First-principles data

We ran r²SCAN on SnInCu (space group P2$_1$/m) and found that its enthalpy of formation is 0.0 eV atom⁻¹.
When Sc5AgAl4 (space group P4/mmm) is calculated with r²SCAN, the enthalpy of formation is -0.4 eV atom⁻¹.
When RbHgSbCl6 (space group P312) is calculated with r2SCAN+rVV10, the enthalpy of formation is -1.2 eV atom⁻¹.
When RhMgY$_2$ (space group P4/mmm) is calculated with r²SCAN, the enthalpy of formation is -0.5 eV atom⁻¹.
When Bi$_2$La$_4$S$_9$ (space group Pnma) is calculated with r2SCAN+rVV10, the enthalpy of formation is -1.8 eV atom⁻¹.
When ZrMnSe$_4$ (space group C2/m) is calculated with r2SCAN+rVV10, the enthalpy of formation is -1.1 eV atom⁻¹.
When Zn$_4$Sc$_5$Y (space group P4/mmm) is calculated with r²SCAN, the enthalpy of formation is -0.3 eV atom⁻¹.
When CeCs$_2$F$_6$ (space group P$\bar{3}$m1) is calculated with r²SCAN, the enthalpy of formation is -3.6 eV atom⁻¹.
When Pd$_2$Te$_2$Se (space group P2$_1$/m) is calculated with r²SCAN, the enthalpy of formation is -0.3 eV atom⁻¹.
We ran r²SCAN on ordered K$_{0.5}$Li$_{1.5}$O (space group P2$_1$/c) and found that its enthalpy of formation is -1.7 eV atom⁻¹.
When GaZnSr (space group P$\bar{6}$m2) is calculated with r²SCAN, the enthalpy of formation is -0.4 eV atom⁻¹.
When C6H14N2O9 (space group C2/c) is calculated with r2SCAN+rVV10, the enthalpy of formation is -0.8 eV atom⁻¹.